Simulation summary

[HSE06] Sm2ZrS5 in Pnma (remark: 4f levels left out): theoretical lowest direct bandgap = 1.86 eV, theoretical band gap in the presence of spin-orbit coupling = 1.84 eV
[HSE06] Sr-celsian (strontium aluminosilicate) in C2/c: theoretical lowest direct bandgap = 6.55 eV
[HSE06] PaSbO5 in Cmce: theoretical lowest direct bandgap = 2.68 eV, theoretical band gap in the presence of spin-orbit coupling = 2.70 eV
[r²SCAN] CaTi4N6 in C2/m: theoretical lowest direct bandgap = 1.29 eV
[HSE06] Cd2Sn2Sb3P in C2: theoretical lowest direct bandgap = 0.30 eV, theoretical band gap in the presence of spin-orbit coupling = 0.16 eV, ρ = 5.53 g/cc, formation energy with respect to competing phases = 19 meV per atom
[HSE06] BaZnO2 in P3121: theoretical lowest direct bandgap = 4.00 eV, theoretical band gap in the presence of spin-orbit coupling = 3.98 eV
[HSE06] KFeH4P4O14 in P-1: theoretical lowest direct bandgap = 4.42 eV
[r²SCAN] Na3LiWO5 in P-1: theoretical lowest direct bandgap = 3.95 eV
[HSE06] MgNb2O4 in Pbcm: theoretical lowest direct bandgap = 2.37 eV, theoretical band gap in the presence of spin-orbit coupling = 2.03 eV, ρ = 5.79 g/cc, formation energy with respect to competing phases = 32 meV per atom
[HSE06] NaInTe2 in I-42d: theoretical lowest direct bandgap = 2.11 eV, theoretical band gap in the presence of spin-orbit coupling = 1.90 eV
[HSE06] strontium pyroantimonate weberite: theoretical lowest direct bandgap = 3.67 eV
[HSE06] Ba6Al2O8(O2) in I4/m: theoretical lowest direct bandgap = 4.01 eV
[HSE06] rock-salt BaO in Fm-3m: theoretical lowest direct bandgap = 3.32 eV, theoretical band gap in the presence of spin-orbit coupling = 3.28 eV; vs experiment: smallest direct gap = 3.98 eV (NaCl type, single crystal, 2 K, direct gap at X point), band gap = 3.98 eV (NaCl structure, 2 K, direct, at X)
[HSE06] pyrite-type ZnSe2 in Pa-3: theoretical lowest direct bandgap = 2.01 eV, theoretical band gap in the presence of spin-orbit coupling = 1.65 eV, ρ = 5.89 g/cc, formation energy with respect to competing phases = 137 meV per atom
[HSE06] ZnBe2S3 in Fdd2: theoretical lowest direct bandgap = 4.09 eV, ρ = 3.11 g/cc, formation energy with respect to competing phases = 25 meV per atom
[HSE06] AgIn5Se4S4 in P-42m: theoretical lowest direct bandgap = 1.38 eV, theoretical band gap in the presence of spin-orbit coupling = 1.19 eV
[HSE06] Ca2AsBr in R-3m: theoretical lowest direct bandgap = 2.26 eV, theoretical band gap in the presence of spin-orbit coupling = 2.11 eV
[HSE06] AgCd2AlTe4 in I-42m: theoretical lowest direct bandgap = 1.83 eV
[HSE06] BaGa2Se4 in Cccm: theoretical lowest direct bandgap = 2.95 eV
[HSE06] Bi2MgTiO6 (bismuth magnesium titanate) in R3: theoretical lowest direct bandgap = 4.25 eV, theoretical band gap in the presence of spin-orbit coupling = 3.82 eV, ρ = 7.70 g/cc, formation energy with respect to competing phases = 25 meV per atom
[r²SCAN] MgGa2SnAs4 in I-42m: theoretical lowest direct bandgap = 0.78 eV
[HSE06] Ca3Al2P4 in C2/c: theoretical lowest direct bandgap = 1.90 eV
[HSE06] arsenopyrite-type rhodium diantimonide: theoretical lowest direct bandgap = 0.27 eV, theoretical band gap in the presence of spin-orbit coupling = 0.15 eV
[r2SCANh] ScWN3 in R3c: theoretical lowest direct bandgap = 2.51 eV, theoretical band gap in the presence of spin-orbit coupling = 2.34 eV, ρ = 7.82 g/cc, formation energy with respect to competing phases = 60 meV per atom